Calculations on HfZrIrW₃ (R3m, no. 160) with MACE-MPA-0 (machine-learned potential) yield an arithmetic mean of the Voigt and Reuss shear moduli of 89.31 GPa, a Young's modulus E in the Hill approximation of 238.8 GPa, a maximum phonon frequency at Γ (simulation cell) of 186.1 1/cm, a Hill-averaged Poisson ratio of 0.337, a longitudinal sound velocity vl (polycrystalline) of 4.827 km s⁻¹ and a shear sound speed (polycrystalline) of 2.393 km s⁻¹. Calculations on CsCo₂P₂ (I4/mmm, no. 139) with MACE-MPA-0 (machine-learned potential) yield a bulk modulus K of 58 GPa. With rMS-RPBEl, we obtain for Bi substituting for Si (9-fold site) in ScRuSi (P-62m) (1 in 9) a DOS within ~0.4 eV of EF of 0.324 states/eV per atom. With DFT-LDA, we obtain for a neutral N-on-Al antisite in AlBN2 (P3m1) (36-atom cell, from the pure elements) (remark: doubtful: it includes the strain energy of another functional's geometry) a ΔEf of 6.2 eV. With HSE, we obtain for Ag2ZrCl6 (R-3) a calculated minimum direct band gap of 4.240 eV. Calculations on a scandium substitutional on titanium in TiAg₄ (C2/m, no. 12) (1 out of 6) with optB88-vdW yield a DOS within ~0.4 eV of EF of 0.643 states/eV per atom. Calculations on Be substituting for Sn in pyrite-type SnO2 (Pa-3) (1 in 16) with PET-OMat-S (machine-learned potential) yield a ΔE_sub of 3.0 eV. Calculations on IrBiSe (P213) with HSEsol yield an optical absorption threshold at 10 per micron of 1.712 eV, a reflectance (589 nm) of 53.70 %, a refractive index at a wavelength of 589 nm of 6.024, an absorption index k at 589 nm of 1.646, a refractive index at a wavelength of 193 nm of 1.709 and an absorption index k at 193 nm of 2.352. With GGA-PBEsol, we obtain for a neutral boron interstitial in CoAl₁₁ (P3̄m1, no. 164) (48-atom cell, Co-rich growth conditions) a ΔEf of 1.0 eV. Calculations on the (001) surface plane of Zr₂NiCu (P2₁/m, no. 11) (film thickness 17.8 Å) with GGA-PBEsol yield a calculated bandgap energy of 0.0 eV. With r²SCAN, we obtain for the (010) surface plane of LaNi₂Zn₅ (Immm, no. 71) (film thickness 7.2 Å) a surface energy of 1.3 J m⁻². With r2SCAN+SOC, we obtain for a niobium substitutional on tantalum in Ti₃Ta₂C₄ (C2/m, no. 12) (1 out of 6) a ΔE_sub of 0.1 eV. With GGA-PBEsol, we obtain for a neutral sulfur vacancy defect (site 4 of 4) in Sc₅S₇ (C2/m, no. 12) (36-atom supercell) a DOS within ~0.4 eV of EF of 0.337 states/eV per atom. With SevenNet-0 (machine-learned potential), we obtain for Ba₂InO₃Cl (P4/nmm, no. 129) a cell volume per atom of 20 Å^3/atom. With HISS, we obtain for an antimony substitutional on niobium (site 1 of 3) in Ta₅Nb₃C₂N₂ (P3m1, no. 156) (1 out of 12) a DOS within ~0.4 eV of EF of 0.314 states/eV per atom. With GGA-PBEsol, we obtain for Al₃B₃As₄Sb₂ (P3m1, no. 156) an arithmetic mean of the Voigt and Reuss shear moduli of 41.43 GPa, a Young's modulus E in the Hill approximation of 106.1 GPa, a stiffness matrix element C11 of 128.4 GPa, a stiffness matrix element C12 of 42.59 GPa and a stiffness matrix element C13 of 51.97 GPa. Calculations on a neutral nickel antisite on the copper site in SrNiCuSi (P6̄m2, no. 187) (32-atom supercell, referenced to the pure elements) with r²SCAN yield a ΔEf of -0.4 eV. Calculations on a tin substitutional on aluminum (site 1 of 2) in TiNbAl₂ (I4̄m2, no. 119) (1 out of 18) with r²SCAN yield a cell parameter a of 3.884 Å, a lattice constant c of 8.810 Å, a doped-site bond distance d_avg, averaged over the 12 nearest neighbours of 2.919 Å and a per-atom volume change ΔV/V0 of 1.010 %. Calculations on the (010) surface of Sc5SnTe5 (C2/m) (8.7 Å film) with GGA-PBEsol yield a work function of 3.9 eV. Calculations on HfZr5GaBi2 (Amm2) with GGA-PBEsol yield an E_f of -0.5 eV atom⁻¹. With r2SCAN+rVV10, we obtain for a cobalt substitutional on rhodium in BiRhF₆ (R3̄, no. 148) (1 out of 4) a net magnetic moment of the simulation cell (spin only) of 3.996 μ_B and a largest on-site spin moment of 3.093 μ_B. With GGA-PBEsol, we obtain for the (101) surface of BaCo6As4 (I4/mmm) (3.7 Å film) (remark: doubtful) a work function of 4.1 eV. With HSE, we obtain for MnSnSe₄ (C2/m, no. 12) a calculated bandgap energy of 0.0 eV. With r²SCAN, we obtain for the (100) surface plane of YZrAs (P4/nmm, no. 129) (film thickness 4.1 Å) a surface energy of 1.4 J m⁻².